When the transition state of the gas-phase protolysis Ti(OH)2Cl2 + H2O → Ti(OH)3Cl + HCl (singlet path) is calculated with ωB97X-D3(BJ), the magnitude of the imaginary vibrational frequency is 691 cm-1 and the Hirshfeld fragment charge (first reactant) is -0.07 e.